With PET-OMAD-S (machine-learned potential), we obtain for SnPb4Se2Te3 (R3m) an energy of formation of -0.41 eV/atom.
Calculations on CaSrGe (F-43m) with r²SCAN+D3(BJ) (remark: doubtful: it includes the strain energy of another functional's geometry) yield an energy of formation of -0.67 eV/atom.
With PET-MAD-S 1.6 (machine-learned potential), we obtain for Sc4InN2S (P-6m2) an energy of formation of -1.76 eV/atom.
Calculations on ZnCd3Te4 (Pmm2) with AM05 yield an energy of formation of -0.32 eV/atom.
With HSE, we obtain for CaPdPtGe2 (I-4m2) (remark: doubtful: it includes the strain energy of another functional's geometry) an energy of formation of -0.81 eV/atom.
With r²SCAN, we obtain for YScPdPt (Amm2) an energy of formation of -1.11 eV/atom.
With GGA-PBEsol, we obtain for Na3LiB2F10 (C2/m) an energy of formation of -2.90 eV/atom.
Calculations on Ti3Hf (P63/mmc) with HSE yield an energy of formation of 0.03 eV/atom.
With vdW-DF-cx, we obtain for Ta2WTi (Fm-3m) an energy of formation of -0.03 eV/atom.
Calculations on LaY3P4 (Pm-3m) with r²SCAN yield an energy of formation of -1.83 eV/atom.
With BEEF-vdW, we obtain for Mn2OSe (Fdd2) (remark: doubtful: it includes the strain energy of another functional's geometry) an energy of formation of -1.05 eV/atom.
As measured, AlSb (F-43m) has a formation enthalpy of -50.4 kJ/mol (298 K). Calculations on B3 AlSb with r²SCAN+D3(BJ) (remark: doubtful: it includes the strain energy of another functional's geometry) yield an energy of formation of -0.24 eV/atom.
In the lab, MgGeO3 (phase not stated) shows a formation enthalpy of -1208.3 kJ/mol (298 K). Calculations on post-perovskite MgGeO3 (Cmcm) with MACE-MPA-0+D3(BJ) (machine-learned potential) yield an energy of formation of -2.26 eV/atom.
Calculations on TaNb2Cr2Mo (Cmmm) with GGA-PBEsol yield an energy of formation of 0.08 eV/atom.
Calculations on Cd2ScPd2 (C2/m) with r²SCAN+SOC yield an energy of formation of -0.58 eV/atom.
Calculations on CdBeZn2O4 (I-42m) with r²SCAN yield an energy of formation of -1.81 eV/atom.
Calculations on Ir3In (Pm-3m) with RPA@r²SCAN yield an energy of formation of 0.05 eV/atom.
With SG4, we obtain for NbSe4 (P4/mcc) an energy of formation of -0.61 eV/atom.
With GGA-PBEsol, we obtain for SrAl (Cmcm) an energy of formation of -0.15 eV/atom.
Calculations on Ag2FeBr4 (Cmmm) with SevenNet-0 (machine-learned potential) yield an energy of formation of -0.44 eV/atom.
Calculations on HfTa3C2As2 (P3m1) with MACE-MPA-0 (machine-learned potential) yield an energy of formation of -0.70 eV/atom.
With PET-OMAD-S (machine-learned potential), we obtain for Ti2VCN2 (Imm2) an energy of formation of -1.44 eV/atom.
With GGA-PBEsol, we obtain for HfPtPdZn (I-4m2) an energy of formation of -0.81 eV/atom.
With MS-B86bl, we obtain for SbAsO4 (I41md) an energy of formation of -1.03 eV/atom.
With vdW-DF3-opt1, we obtain for Hf2ZrCN2 (I4mm) an energy of formation of -1.75 eV/atom.
With HSE, we obtain for FeAu2Cu (P4/mmm) an energy of formation of -0.07 eV/atom.
With r²SCAN+SOC, we obtain for Y2Au2In (Cmmm) an energy of formation of -0.90 eV/atom.
With DFT-LDA, we obtain for GaB2N2P (P3m1) an energy of formation of -0.36 eV/atom.
With HSE, we obtain for HfZrGe2As2 (P4mm) an energy of formation of -0.79 eV/atom.
Calculations on Ba2YPdO6 (Fm-3m) with r²SCAN+rVV10 yield an energy of formation of -2.46 eV/atom.
Calculations on LaN2 (C2/c) with WC (remark: doubtful: it includes the strain energy of another functional's geometry) yield an energy of formation of -1.24 eV/atom.
Calculations on LaZnSi (P63/mmc) with GGA-PBEsol yield an energy of formation of -0.67 eV/atom.